With r²SCAN, we obtain for an O atom (bonded to 1 In and 2 Ga; 3.93 Å from the defect) at interstitial H (charge -1; as a hydroxyl; nearest metals Ga at 2.4 Å, In at 2.5 Å, Zn at 2.7 Å, In at 2.9 Å and In at 3.0 Å) in amorphous InGaZnO4 of low density (4.75 g/cm³) (remark: not checked against measurements; a learned potential made the glass; metals trap two of the electrons, and in HSE06 such forms are almost never as stable as charge +1; without the cell's charged background, about 0.2 eV higher per unit of positive charge; with the core hole its sign may differ) an O 1s binding energy shift in the initial-state approximation, relative to the O mean in the pristine film of 0.06 eV and an initial-state contribution to the O 1s binding energy shift, referenced to the same atom with no defect present of 0.11 eV.